Simulation summary

[r²SCAN+rVV10] amorphous phase of GeS2, reaction S-S + HF → S-F + H-S of one molecule with one S-S bond, at one 2.05 Å bond picked for a low transition state and as typical, with the attacked S bonded to 1 S and 1 Ge, and the leaving S to 1 S and 1 Ge at an angle of 100° to the bond, with the molecule beside it, before it reacts (remark: a learned potential made the glass): distance from the attacked S to the leaving S = 2.05 Å, distance from the attacked S to the molecule's F = 3.37 Å, distance from the molecule's F to the transferred H = 0.95 Å, distance from the leaving S to the transferred H = 3.06 Å
[r²SCAN+rVV10] otherwise H-terminated 4H-SiC(0001), reaction SiH2(g) → SiH2* (addition to dangling bonds; the Si atom bridges the two sites) at two neighbouring top atoms (bare Si and bare Si), 0.98 nm² surface cell (remark: a structure isn't fully relaxed; its electronic state is in doubt): zero-point correction to the reaction energy (from the separated reactants to the product) = 0.18 eV
[r²SCAN+rVV10] amorphous Si40C44H60 (SiC:H, [H] = 42 at.%), reaction Si-H + H2O → Si-OH + H2 of one molecule with one Si-H bond, averaged over 3 representative bonds (remark: barely checked against measurements; the glass is a bond-switching model; probably about 0.2 eV too low, to judge by coupled cluster on molecules): transition-state energy (relative to the free gas and the empty glass) = 2.01 eV, activation barrier (from the molecule's lowest state beside the bond) = 2.32 eV
[PBEsol] Al0.75Sc0.25N (wurtzite), Ga content 8.33% of cation sites, zero external stress, single Al32Sc12Ga4N48 SQS cell, lowest-lying free (unconstrained) switching path found, 48-f.u. cell (remark: not checked against measurements): switching barrier = 71.5 meV per formula unit
[a collision-limit estimate on r²SCAN-D4//PBE0-D3(BJ)] gas-phase reaction NbF4Cl → NbF4 + Cl (remark: not checked against measurements): log10 of an upper bound on the high-pressure rate constant in s⁻¹ (200 °C) = -24.6, log10 of an upper bound on the high-pressure rate constant in s⁻¹ (300 °C) = -17.3, log10 of an upper bound on the high-pressure rate constant in s⁻¹ (400 °C) = -12.2
[rev-vdW-DF2] Ni2Si(001) surface (space group Pnma, orthorhombic), outer planes as cut: Ni/Ni/Si/Ni at depths of 0.0/0.7/1.3/1.7 Å, axes: 5.0 × 3.7 × 7.0 Å (remark: not checked against measurements): work function = 4.93 eV; vs experiment: Ni2Si (Pnma): work function = 4.94 eV
[transition-state theory on r²SCAN+rVV10 (no better than guessing on published processes)] bare Ru(0001) versus amorphous TiO2 with 4.1 OH per nm², initial uptake of tricarbonyl(2,3-dimethylbutadiene)ruthenium with no inhibitor, precursor at 10 Pa (remark: this method missed its lab check on sticking probabilities; first steps on ideal surfaces, not a film's selectivity; one patch of a glass that a learned potential made; the limits are for a further step that takes 1 s or no time; this approach missed its lab check on selectivity; uptake on Ru(0001) may be too high): lower limit of log10 of the uptake rate on Ru(0001) over that on TiO2 (150 °C) = 3.9, lower limit of log10 of the uptake rate on Ru(0001) over that on TiO2 (250 °C) = 4.3, lower limit of log10 of the uptake rate on Ru(0001) over that on TiO2 (350 °C) = 4.5, upper limit of log10 of the uptake rate on Ru(0001) over that on TiO2 (150 °C) = 12.0, upper limit of log10 of the uptake rate on Ru(0001) over that on TiO2 (250 °C) = 13.3, upper limit of log10 of the uptake rate on Ru(0001) over that on TiO2 (350 °C) = 11.9
[r²SCAN + spin-orbit coupling] Sn4La3 (space group Cmcm, orthorhombic), r²SCAN geometry, a < b < c setting: product ρλ of resistivity and mean free path (constant mean free path, along a) = 34.0 ×10⁻¹⁶ Ω m², product ρλ of resistivity and mean free path (constant mean free path, along b) = 60.1 ×10⁻¹⁶ Ω m², product ρλ of resistivity and mean free path (constant mean free path, along c) = 33.5 ×10⁻¹⁶ Ω m², product ρλ of resistivity and mean free path (constant mean free path, from the conductivity's mean over directions) = 39.5 ×10⁻¹⁶ Ω m²
[HSE06] α-quartz SiO2 (space group P3_221, trigonal), point defect H_i, minimum-energy geometry along the jump path (remark: not checked against measurements): lowest principal value of the elastic dipole (positive if it expands the crystal) (charge +1, Fermi level at the valence band top) = -1.3 eV, middle principal value of the elastic dipole (positive if it expands the crystal) (charge +1, Fermi level at the valence band top) = 0.2 eV, highest principal value of the elastic dipole (positive if it expands the crystal) (charge +1, Fermi level at the valence band top) = 0.4 eV
[transition-state theory on r²SCAN+rVV10] TiN(111) with θ(O) = 1 at the next N sites and θ(H) = 1/3 on top of the O, reaction O-H* + AlMe2(OiPr) → O-AlMe(OiPr)* + CH4 (AlMe2(OiPr) = isopropoxodimethylaluminium), A = 0.93 nm², P = 10 Pa (remark: this method missed its lab check on sticking probabilities): log10 of the reaction probability per collision (250 °C) = 0.0
[transition-state theory on optB88-vdW//r²SCAN+rVV10] clean (0001) facet of Ru, reaction [C4H9S]* + CoCp(CO)2 → [C4H9S]Co(C5H5)(CO)* + CO (CoCp(CO)2 = dicarbonyl(cyclopentadienyl)cobalt) at a full inhibitor layer of butanethiol (bound by BuSH → C4H9S* + ½ H2; 5.7 per nm²), less one molecule per cell,, A = 1.57 nm², P = 10 Pa (remark: not checked against measurements; from a constrained structure, not a true saddle; the top may be a constrained point on the way into the layer; with estimated vibrations): log10 of the rate constant of the reaction from the adsorbed state in s⁻¹ (250 °C) = -1.5
[scalar-relativistic MP2] neutral H atom interacting with a neutral Ar atom in vacuum, lowest state found, head-on (180° c.m. scattering), c.m. energies (remark: not checked against measurements): distance of closest approach (at 1000 eV) = 0.1261 Å, distance of closest approach (at 3000 eV) = 0.0591 Å
[r2SCAN] amorphous In-Ga-Zn-O (In:Ga:Zn = 10:1:1), In atom (bonded to 5 O; 2.34 Å from the defect) at an O vacancy (charge +2; the missing O was bonded to 3 In; nearest metals In at 2.3 Å, In at 2.3 Å, In at 2.5 Å, In at 3.1 Å and In at 3.2 Å) (remark: such values missed their lab check, which had only other elements; a learned potential made the glass): quadrupole coupling C_Q of ¹¹⁵In = 124 MHz, field-gradient asymmetry η = 0.89
[r²SCAN with HSE06 band edges + a polaron self-interaction correction] polar orthorhombic HfO2 (space group Pca2_1, orthorhombic), point defect K_Hf, growth conditions chosen to minimise the dopant's formation energy, chemical potentials of -2.26 eV (K) and -9.15 eV (Hf) referenced to the elements (remark: not converged with the cell's size; not checked against measurements): formation energy with Fermi level at valence band top (charge -2) = 8.45 eV
[HSE06] ZnGaInO4 (space group P2/m, monoclinic), point defect Li_Zn, Ga and Zn ordered in rows, charge 0, spin 1/2, about C1 symmetry, nucleus: O with 1 Li at 1.95 Å and 3 In at 2.13 to 2.14 Å, 2.84 Å from the atom with the most spin: isotropic ¹⁷O hyperfine coupling a = -6.04 MHz, axial ¹⁷O hyperfine coupling b (A∥ = a + 2b) = -6.11 MHz, quadrupole coupling eQVzz/h of ¹⁷O = 2.72 MHz, field-gradient asymmetry η = 0.25, net spin on the atom (in its Voronoi cell) = 0.033 electrons, net s spin on the atom (in its PAW sphere) = 0.001 electrons
[HSE06 (partly with r²SCAN force constants) + T-matrix and Boltzmann transport] c-BAs, point defect Cl_As, neutral defect with 2 unpaired electrons (remark: the same calculation in r2SCAN missed its lab check; leaves out scattering by the defect's spin or reorientation; from a small supercell, whose images affect the defect strongly): lattice thermal conductivity at 300 K (1e17 defects/cm³) = 1590 W/(m K), lattice thermal conductivity at 300 K (1e18 defects/cm³) = 1310 W/(m K), lattice thermal conductivity at 300 K (1e19 defects/cm³) = 537 W/(m K), lattice thermal conductivity at 300 K (1e20 defects/cm³) = 138 W/(m K), lattice thermal conductivity at 300 K (1e21 defects/cm³) = 45.0 W/(m K)
[r2SCAN] H_i in amorphous In2O3, charge: -1, H–In bond: 1.72 Å, nearest O to H: 2.53 Å (remark: a learned potential made the glass; this method's wavenumbers just missed their lab check): highest harmonic wavenumber of H = 1735 cm-1, Bader charge of H = -0.32 e
[transition-state theory with Eckart tunneling on r²SCAN-D4//ωB97X-D3(BJ)] gas-phase proton-transfer reaction WF6 + HCl → WClF5 + HF (remark: the same calculation in ωB97M-V missed its lab check on rates; part of the path wasn't followed, so the barrier may be higher): log10 of the rate constant in cm³ molecule⁻¹ s⁻¹ (100 °C, high-pressure limit) = -25.6, log10 of the rate constant in cm³ molecule⁻¹ s⁻¹ (200 °C, high-pressure limit) = -22.8, log10 of the rate constant in cm³ molecule⁻¹ s⁻¹ (300 °C, high-pressure limit) = -21.0, log10 of the rate constant in cm³ molecule⁻¹ s⁻¹ (400 °C, high-pressure limit) = -19.7
[PBE0-D3(BJ)//ωB97X-D3(BJ)] gas-phase dissociative ionization e⁻ + AlEt3 → AlEt2 + C2H5⁺ + 2 e⁻ (remark: not checked against measurements): thermochemical threshold energy at 0 K = 11.25 eV
[r²SCAN+rVV10//rev-vdW-DF2] MoO2Br* dissociation to MoOBr* + O* at the (321) surface of molybdenum (remark: the same calculation in rev-vdW-DF2 missed its lab check; no saddle was found on the path): energy of the proposed path's top above the adsorbed reactant = 0.55 eV
[rev-vdW-DF2] Si3H8* dissociation into SiH3SiH2* + SiH3* on the silicon-terminated (210) surface of TiSi (b < c < a setting) (remark: this method missed its lab check; it probably has a faster way to split): energy of the transition state relative to the gas-phase reactant = -2.22 eV
[RPBE//r²SCAN+rVV10] Re(0001) with 3.8×10¹⁴ cm⁻² Cl adsorbed on the terrace, etch step *ReCl4 + *Cl → ReCl5(g) (the Re is an adatom, and takes Cl from the terrace), 1.05 nm² surface cell (remark: not checked against measurements; a higher saddle may lie on the way; the open-shell product is less sure): overall barrier (largest rise from any state to a later one, desorption included) = 2.91 eV
[ωB97M-V//r²SCAN+rVV10] amorphous Si3N4 with 4.3×10¹⁴ cm⁻² NH2 and 4.3×10¹⁴ cm⁻² NH, bis(ethylcyclopentadienyl)ruthenium adsorbed on a full inhibitor layer of butyltrihydroxysilane (bound by Si(nBu)(OH)3 + NH2* → SiC4H11O3* + NH3; 3.4 per nm²), 1.16 nm² supercell (remark: not checked against measurements; one patch of a glass that a learned potential made; the slab has a lower form): molecular adsorption energy (negative if bound) = -1.13 eV
[scalar-relativistic PBE0] an isolated pair of neutral F and Tl atoms, lowest electronic state found, relative to the separate atoms (remark: not checked against measurements): interaction energy (0.6 Å apart) = 628.1 eV, interaction energy (0.7 Å apart) = 365.6 eV, interaction energy (0.8 Å apart) = 220.8 eV